{"formula": "OsAl (CsCl-type) (110) plane, no roughness or adsorbates", "case": "102 Å² surface cell", "xc": "LAK + Boltzmann transport", "remark": "the same calculation in r2SCAN missed its lab check on pure metals; the bare face reconstructs in this cell", "non-specularity 1 − p of electron scattering (0 if specular)": 0.556, "Δρ·d per surface, thick-film limit, averaged over current directions [μΩ cm nm]": 6.16, "Δρ·d per surface, thick-film limit, I ∥ [001] [μΩ cm nm]": 1.54, "Δρ·d per surface, thick-film limit, I ∥ [1-10] [μΩ cm nm]": 10.79, "1 - p, unrelaxed (0 for a specular surface)": 0.447, "resistivity size-effect coefficient per surface, Δρ × t, thick-film limit, diffuse limit (p = 0) [μΩ cm nm]": 11.08}
{"formula": "S adsorbed on the Al-terminated (110) surface of θ-CuAl2 (one atom per cell)", "case": "cut with its top layer 1.35 Å above the next (Al) layer, termination variant 1, 163 Å² surface cell", "xc": "r2SCAN + Boltzmann transport", "remark": "this method missed its lab check on pure metals", "non-specularity 1 − p of electron scattering (0 if specular)": 0.508, "Δρ·d per surface, thick-film limit, averaged over current directions [μΩ cm nm]": 6.65, "Δρ·d per surface, thick-film limit, I ∥ [001] [μΩ cm nm]": 5.77, "Δρ·d per surface, thick-film limit, I ∥ [1-10] [μΩ cm nm]": 7.55, "cross section for diffuse scattering per defect [Å²]": 19.9, "excess ρ·t over the clean surface for a normalized defect density of 1 nm⁻² [μΩ cm nm]": 2.61}
{"formula": "C/W(110) (bcc) with one C adatom per cell", "case": "114 Å² surface cell", "xc": "PBEsol + Boltzmann transport", "remark": "the same calculation in r2SCAN missed its lab check", "non-specularity 1 − p of electron scattering (0 if specular)": 0.328, "Δρ·d per surface, thick-film limit, averaged over current directions [μΩ cm nm]": 4.40, "Δρ·d per surface, thick-film limit, I ∥ [001] [μΩ cm nm]": 5.32, "Δρ·d per surface, thick-film limit, I ∥ [1-10] [μΩ cm nm]": 3.47, "cross section for diffuse scattering per defect [Å²]": 30.4, "excess ρ·t over the clean surface for a normalized defect density of 1 nm⁻² [μΩ cm nm]": 4.08}
{"formula": "fcc Al(111) with 8.1 O atoms per nm², deposited at random and annealed", "case": "mean of 2 samples, 111 Å² surface cell", "xc": "LAK + Boltzmann transport", "remark": "the same calculation in r2SCAN missed its lab check", "non-specularity 1 − p of electron scattering (0 if specular)": 0.918, "resistivity increase due to surface scattering times film thickness, per surface, for thick films [μΩ cm nm]": 8.88}